Simulation summary

surface step CH2CH2I* + O* → CH2ICH* + OH* on the (110) face of tungsten by harmonic transition-state theory on RPBE//rev-vdW-DF2 (remark: the path's real top is probably higher; only an estimate, as no saddle converged) → log10 of the forward rate constant in s⁻¹ (200 °C, per site at unit coverages) 2.4, log10 of the forward rate constant in s⁻¹ (300 °C, per site at unit coverages) 4.4, log10 of the forward rate constant in s⁻¹ (400 °C, per site at unit coverages) 5.8
clean (111)A surface of InP with 2×2 reconstruction, reaction Sb(CH3)3(g) → Sb(CH3)2* + CH3* (dissociative adsorption; Sb(CH3)2 goes to the P atom and CH3 to the In atom) at two bonded surface atoms (bare In and bare P), 1.80 nm² supercell by transition-state theory on RPBE//r2SCAN+rVV10 (remark: r2SCAN+rVV10 missed its lab check on barriers; a higher saddle may lie on the way; a spin crossing wasn't calculated; its electronic state is in doubt; the path was followed in a higher electronic state) → log10 of the rate of crossing the barrier in s⁻¹ (from the gas at 1 Torr, per free site, 400 °C) -13.6, log10 of the rate of crossing the barrier in s⁻¹ (from the gas at 1 Torr, per free site, 550 °C) -11.0, log10 of the rate of crossing the barrier in s⁻¹ (from the gas at 1 Torr, per free site, 700 °C) -9.1
alpha-GaN, Fe_{Ga}-Mg_{Ga}, charge q = 0, electron spin 2, symmetry ≈ Cs by r2SCAN on HSE06 geometries → net spin on all the Fe atoms 3.49 electrons, net spin on all the Ga atoms 0.14 electrons, net spin on all the Mg atoms 0.00 electrons, net spin on all the N atoms 0.36 electrons
fluorinated (-111)-oriented slab of monoclinic HfO2 with 18.3 × 10¹⁴ fluorine atoms per cm², reaction Hf(PMe3)* + PMe3(g) → Hf(PMe3)2* at a top Hf atom (originally bonded to 6 F; already out on the surface, 6.3 Å from its lattice site), on a reconstructed surface, cell area 1.31 nm² by rev-vdW-DF2//r2SCAN+rVV10 (remark: not checked against measurements; a state may be metastable; the surface has many rebuilt forms, and lower ones may exist; the surface is metastable, as it has a lower form) → reaction energy of the ligand's uptake -1.24 eV
am-HfO2 with a surface F concentration of 6.7 at./nm², surface F atom (bonded to Hf; 1.8 Å below the adsorbate-free surface's top heavy atom) beside intact adsorbed H2S, coverage 0.84 × 10¹⁴ cm⁻² by PBEsol ΔSCF on r2SCAN+rVV10 geometries (remark: its lab check passed, but had no case like this; one small patch, and a learned potential made the glass; the surface is metastable, as it has a lower form) → core-level F 1s binding energy (from the vacuum level of the adsorbate-free surface, calibrated to one measured line) 690.37 eV
bare C54-TiSi2(001), Si atom (in C3H9Si; bonded to 3 C, and to Si and Ti of the surface) of reacted SiMe3(OMe) (split into C3H9Si (on Si and Ti) and CH3O (on Ti)), coverage 0.64 per nm² by RPBE ΔSCF on r2SCAN+rVV10 geometries (remark: its lab check passed, but had no case like this; the thin slab distorts; the surface is metastable, as it has a lower form; other products may be lower) → core-level Si 2p3/2 binding energy (from the Fermi level, calibrated to one measured line) 100.10 eV, core-level Si 2p3/2 binding-energy shift (relative to the substrate's own line) 1.02 eV
SiO2 (amorphous, surface OH: 4.1 nm⁻²), band of the Si-O stretch of O bonded to Hf and Si (mixed with the bend of OH bonded to Hf and Si; the higher in wavenumber of 2 such; one mode per cell) at the reacting site after the step O-H* + O-Hf(OH)3* → (O)2Hf(OH)2* + H2O (earlier: HfCl4 binds at O-H and loses Cl as HCl, then H2O replaces the grafted group's Cl with OH, releasing HCl (three times)), 1.5 nm² surface cell by rev-vdW-DF2 (remark: one small patch, and a learned potential made the glass; the product may have lower forms) → mean length of the stretching bonds 1.614 Å
AlN(0001), with three F for every four top Al atoms, surface F atom (bonded to Al; 0.1 Å below the adsorbate-free surface's top heavy atom; F-Al 1.66 Å; one of 3 alike) beside intact adsorbed SiH4, coverage 1.00 per nm² by r2SCAN on r2SCAN+rVV10 geometries (remark: the slab has an unscreened polarization field; a bond of the surface opens) → Bader charge of F (ground state) -0.85 e, Bader charge of F (with the core hole, counting its charge) -0.01 e, range of the initial-state F 1s shifts over the like atoms (highest less lowest) 0.34 eV
amorphous-phase Co65Mo35, rapid quench from the liquid, moments initialised ferromagnetically by GGA-PBEsol (remark: a learned potential made the glass) → rough share of the projected density of states at the Fermi level (on Co) 76 %, rough share of the projected density of states at the Fermi level (on Mo) 24 %
polar orthorhombic (Pca21) Hf0.5Zr0.5O2 with Sr on 6.25% of the cation sites and compensating vacancies on 3.12% of the O sites, (001)-oriented film at +2% biaxial strain, single Hf15Zr15Sr2O62 special quasirandom structure by r2SCAN+rVV10 (remark: not checked against measurements) → mean static permittivity (at fixed strain) 25.7, static permittivity normal to the film (at fixed strain) 27.3, mean optical permittivity 4.76, static permittivity along the long axis a (at fixed strain) 22.6, static permittivity along b (at fixed strain) 27.2, static permittivity along the polar axis c (at fixed strain) 27.3
4H-SiC, B_{C}-Mg_{Si}, C(k) and Si(k) sites, spin moment 0 μB in the -1 charge state and 1 μB in the -2 charge state, with the -1 state in a metastable geometry by DD-r2SCAN (remark: such values missed their lab check) → emission width at 0 K (electron capture at charge -1) 0.44 eV, emission width at 0 K (hole capture at charge -2) 0.40 eV
reaction HCl* → Cl* + H* on Si-terminated IrSi(011) (axes b < a < c) precovered with 5.1 OH per nm², supercell area of 1.57 nm² by harmonic transition-state theory on r2SCAN+rVV10//rev-vdW-DF2 (remark: the same calculation in rev-vdW-DF2 missed its lab check on clean surfaces' barriers) → log10 of the forward rate constant in s⁻¹ (200 °C) 11.6, log10 of the forward rate constant in s⁻¹ (300 °C) 11.7, log10 of the forward rate constant in s⁻¹ (400 °C) 11.8, log10 of the backward rate constant in s⁻¹ (300 °C, per site at unit coverages) 4.7
amorphous In-Zn-O with In:Zn = 1:2, Zn atom (bonded to 4 O; 3.62 Å from the defect) at an O vacancy holding one H (charge -1; as H on metal; the missing O was bonded to 2 In and 2 Zn; nearest metals Zn at 1.9 Å, In at 1.9 Å, Zn at 2.4 Å, In at 2.6 Å and Zn at 3.0 Å) by r²SCAN (remark: such values missed their lab check; a learned potential made the glass; it may ionize in a larger cell; metals trap two of the electrons, and in HSE06 such forms are almost never as stable as charge +1) → quadrupole coupling C_Q of ⁶⁷Zn 22.0 MHz, field-gradient asymmetry η 0.60
Ni [Fm-3m], (11 -1 1) surface plane, unreconstructed (100) vicinal by LDA on rescaled PBEsol geometries (remark: not checked against measurements) → surface energy 2.94 J/m2
amorphous Ga-Zn-O with Ga:Zn = 5:1, O atom (bonded to 2 Ga and 1 Zn; 2.65 Å from the defect) at an O vacancy (charge 0; the missing O was bonded to 2 Ga and 1 Zn; nearest metals Ga at 1.4 Å, Ga at 1.6 Å, Zn at 2.3 Å, Ga at 2.8 Å and Ga at 3.2 Å) by HSE06 on r2SCAN geometries (remark: such values missed their lab check; a learned potential made the glass) → quadrupole coupling C_Q of ¹⁷O 6.18 MHz
hydrogen interstitial defect in a-In-Ta-O, In/Ta = 5/1, averaged over sites, Fermi level at EC, chemical potential from ½H2 by HISS (remark: a learned potential made the glass; not checked against measurements; single trapped electrons weren't searched, and may be lower in hybrids; some of its traps are shallow in r2SCAN, and may ionise in a larger cell) → formation energy (charge -1) 0.20 eV
LaCl3(10-10), reaction La* + 3 Cl* + 2 CF3COOH(g) → La vacancy + LaCl(CF3COO)2(g) + 2 HCl(g) at a top La atom (originally bonded to 8 Cl), 1.96 nm² cell by rev-vdW-DF2//r2SCAN+rVV10 (remark: r2SCAN+rVV10 missed its lab check on which materials etch) → overall reaction energy per atom removed 4.06 eV
Ti3SiC2 [P6_3/mmc], O_{i} defect, ground-state site, O source gas: O2 by PBEsol on rescaled r2SCAN geometries (remark: not checked against measurements; the lowest interstitial has a host atom off its site, which may take a high barrier to reach) → solution energy (without zero-point energy) -2.67 eV, solution energy (with zero-point energy from r2SCAN) -2.65 eV
zinc and silicon co-doped AlN, hexagonal BN-like polymorph with planarity enforced, 16.7% and 16.7% of cation sites respectively, lattice-matched in plane to wurtzite (0001), biaxially strained by -2%, one SQS supercell (Al32Zn8Si8N48) by r²SCAN (remark: not checked against measurements) → lattice constant a 3.040 Å, lattice constant c 4.990 Å
amorphous In-Ga oxide (In:Ga = 1:5), In atom (bonded to 6 O; 2.67 Å from the defect) at interstitial H (charge -1; as a hydroxyl; nearest metals Ga at 2.2 Å, Ga at 2.4 Å, In at 2.7 Å, In at 3.0 Å and Ga at 3.2 Å) by r²SCAN (remark: not checked against measurements; a learned potential made the glass; metals trap two of the electrons, and in HSE06 such forms are almost never as stable as charge +1; includes a lasting rearrangement of the glass; without the cell's charged background, about 0.2 eV higher per unit of positive charge; with the core hole its sign may differ) → initial-state In 1s binding-energy shift (relative to its element's mean in the defect-free film) -0.58 eV, initial-state In 1s binding-energy shift (relative to the same atom without the defect) -0.63 eV
Ge(001)-2×1 with all other surface sites capped by H, band of the rock of BH2 bonded to two Ge (mixed with the twist of BH2 bonded to two Ge; one mode per cell) at the reacting site after the step B2H6(g) → BH3* + BH3(g) (at the two atoms of one dimer (bare Ge and bare Ge)), 2.6 nm² surface cell by rev-vdW-DF2 (remark: not checked against measurements; the product may have lower forms) → infrared intensity (per cell, field normal to the surface) 0.0 km/mol
Rh(EtCp)(CO)2 adsorbed on Rh(111) precovered with 7.6 O per nm², supercell area of 1.57 nm² by rev-vdW-DF2 (remark: this method missed its lab check on clean surfaces; the layer rearranges into a higher form than its reference, and a lower one may exist; it may split as it lands; the layer has a lower arrangement that the search missed; the search may have missed a lower arrangement of the layer) → change in adsorption energy from the clean surface (positive if weaker) 0.91 eV
F-terminated Si(100)-(2×1), one F per dimer atom, etch step F(g) → F (on the site's own Si), with the surface's Ge-Si (the named bond) parted (the first reaction of F• near the Si-Ge back bond of (*Ge)2(*SiF)SiF; Ge in place of two of the site's Si neighbours), 1.18 nm² supercell by rev-vdW-DF2//r2SCAN+rVV10 (remark: not checked against measurements; its electronic state is in doubt) → reaction energy (from the separated reactants to the product) -4.07 eV
bare (1-102)-oriented α-Al2O3 substrate, ordered monolayer of the sulfonic acid C18H38O3S (R-SO3H → RSO3* + H*, R = octadecyl, H* on a surface anion) by optB88-vdW on rev-vdW-DF2 geometries (remark: this kind of calculation missed its lab check) → packing density with the lowest energy per molecule (out of 2.74 and 4.11) 4.11 molecules/nm²
Ti2AlN [P6_3/mmc], Cl bound to the Al vacancy, Cl coordinated by 3 Ti, vacancy formation energy included, Cl from HCl releasing H2, removed Al referenced to elemental Al by r2SCAN+rVV10 on rescaled r2SCAN geometries (remark: not checked against measurements) → solution energy (without zero-point energy) 2.36 eV, solution energy (with zero-point energy from r2SCAN) 2.35 eV
Ga vacancy decorated with H near the interface of a SiO2 overlayer on the polar faces of GaN, 3.3 Å into the GaN from its (0001) gallium-face interface with SiO2 (interface 1) by HSE (remark: one site in one model; a broken-symmetry spin state; this method missed its lab check) → isotropic N-14 hyperfine coupling of the atom with the most spin (charge state +1) 30.6 MHz
gas-phase abstraction Ru(Me-amd)2(CO)2 + CH3 → Ru(CH3NC(CH3)NCH2)(Me-amd)(CO)2 + CH4, Me-amd: N,N'-dimethylacetamidinate by transition-state theory with Eckart tunneling on PW6B95-D3(BJ)//ωB97X-D3(BJ) (remark: not checked against measurements) → log10 of the rate constant in cm³ molecule⁻¹ s⁻¹ (100 °C, high-pressure limit) -15.6, log10 of the rate constant in cm³ molecule⁻¹ s⁻¹ (200 °C, high-pressure limit) -15.2, log10 of the rate constant in cm³ molecule⁻¹ s⁻¹ (300 °C, high-pressure limit) -14.8, log10 of the rate constant in cm³ molecule⁻¹ s⁻¹ (400 °C, high-pressure limit) -14.5
near-interfacial O_i defect in the SiO2-on-4H-SiC(11-20) structure, 1.0 Å inside a-SiO2 from interface 2, Si coordination number 2 (q = +2) and 2 (q = -2) by HSE (remark: one site in one model; the defect moves or rebonds away from this site; its depth differs with its charge) → net spin moment (charge state +1) 1 μB, length of the O atom's shortest bond, to C (charge state +1) 1.154 Å, intrinsic atomic orbital (IAO) charge of the O atom (charge state +1) -0.24 e, largest Hirshfeld spin of one atom, on C (charge state +1) 0.39 μB
SiH2Cl adsorbed on Si-terminated CoSi2(111) precovered with 2.7 Me-amd per nm², 1.49 nm² cell, Me-amd: N,N'-dimethylacetamidinate by r2SCAN+rVV10//rev-vdW-DF2 (remark: the same calculation in rev-vdW-DF2 missed its lab check on clean surfaces; the layer has a lower arrangement that the search missed; the clean surface's cell may differ in width) → change in adsorption energy from the clean surface (positive if weaker) -0.34 eV
Ti2N [P4_2/mnm], vacancy-assisted Zn migration, at a Ti lattice site with a paired Ti vacancy, rich limits bounded by the pure elements or by spontaneously forming vacancies, no competing compounds included by r²SCAN (remark: this method missed its lab check; diffusion in real samples may be far faster) → activation energy of diffusion with equilibrium vacancies (Ti-rich) 5.82 eV, activation energy of diffusion with equilibrium vacancies (N-rich) 3.62 eV
amorphous Ga-Zn oxide (Ga:Zn = 2:1), O atom (bonded to 2 Ga and 1 Zn; 3.81 Å from the defect) at interstitial H (charge +1; as a hydroxyl; nearest metals Ga at 2.3 Å, Zn at 2.4 Å, Ga at 2.5 Å, Ga at 2.5 Å and Zn at 2.6 Å) by r²SCAN (remark: not checked against measurements; a learned potential made the glass; without the cell's charged background, about 0.2 eV higher per unit of positive charge; with the core hole its sign may differ) → initial-state O 1s binding-energy shift (relative to its element's mean in the defect-free film) -0.05 eV, initial-state O 1s binding-energy shift (relative to the same atom without the defect) 0.09 eV
amorphous oxide with a metal composition of In:Ga:Zn = 5:1:6, O atom (neighbours Zn at 1.96 Å (which has 4 O), Zn at 1.98 Å (4 O), Zn at 2.03 Å (4 O), In at 2.20 Å (5 O); 2.44 Å from the defect) at an O vacancy (charge 0; the missing O was bonded to 2 In and 2 Zn; nearest metals In at 1.6 Å, In at 1.9 Å, Zn at 2.3 Å, Zn at 2.7 Å and Zn at 2.9 Å), broadening width 1 eV, energies corrected to reproduce the experimental peak in ZnO by LAK with a full core hole on r2SCAN geometries (remark: such values missed their lab check; a learned potential made the glass) → onset of the O K-edge absorption (where the cross-section reaches 0.25 Mb) 532.04 eV, centroid of the O K-edge absorption (over 528 to 548 eV) 538.22 eV, peak energy of the O K-edge absorption (the only peak) 534.3 eV